First-principles data

* (101) face of α-cristobalite (SiO2) bearing 4.9 single silanols (≡Si–OH) per square nanometre, reaction O-Sn(NMe2)3* + N2H4 → O-Sn(NMe2)2(NHNH2)* + HNMe2 (co-reactant's ligand exchange; following O-H* + Sn(NMe2)4 → O-Sn(NMe2)3* + HNMe2; the grafted Sn is bonded to one O of the surface), in-plane supercell area of 1.63 nm²: HSE06-D3(BJ)//r²SCAN+rVV10 (remark: r2SCAN+rVV10 missed its lab check on barriers; a barrierless path may exist) activation barrier (from the adsorbed state) 0.10 eV, transition-state energy (relative to the separated reactants) -0.69 eV, reverse barrier (from the adsorbed products) 0.02 eV, overall barrier (largest rise from any state to a later one, desorption included) 0.68 eV
* otherwise Cl-covered Ge(001)-2×1, reaction AsH2C(CH3)3(g) → AsHC(CH3)3* + H* (dissociative adsorption) at the two atoms of one dimer (bare Ge and bare Ge), 2.56 nm² cell: r²SCAN+rVV10 (remark: this method missed its lab check on barriers) activation barrier (from the adsorbed state) 0.95 eV, transition-state energy (relative to the separated reactants) -0.96 eV, reverse barrier 1.04 eV
* amorphous Si3N4 with 4.3 × 10¹⁴ F/cm² and 4.3 × 10¹⁴ NH/cm², etch step (*N)3SiF + Cl(g) → (*N)2SiClF + *N• (Cl• breaking the Si-N back bond, from the Si side), initial bond lengths at the reacting Si: Si–F 1.58, Si–N 1.73, 1.77 and 1.80 Å, cleaved bond 1.80 Å, 1.16 nm² supercell: r²SCAN+rVV10 (remark: this method missed its lab check on barriers; a barrierless path may exist; a lower path may exist; for an etchant aimed at that atom, though a free one may go elsewhere; its edge-sharing tetrahedra may be unusually reactive; one patch of a glass that a learned potential made; one site of one small amorphous model; semilocal DFT tends to lower or remove radicals' barriers; the surface is metastable, as it has a lower form) activation barrier (from the adsorbed state) 0.48 eV, reverse barrier 1.34 eV
* dimerized Si(100)-(2×1) with one terminal Si-Cl bond per dimer atom, etch step (*O)2(*SiCl)SiCl + Cl2(g) → (*O)2SiCl2 + *SiCl2 (Cl2 breaking the Si-Si dimer bond; O inserted in two of its back bonds), simulation cell of 1.18 nm²: HSE06-D3(BJ)//r²SCAN+rVV10 (remark: r2SCAN+rVV10 missed its lab check on barriers; a lower path may exist) activation barrier (from the adsorbed state) 0.97 eV, transition-state energy (relative to the separated reactants) 0.78 eV, reverse barrier 3.56 eV, overall barrier (largest rise from any state to a later one) 0.97 eV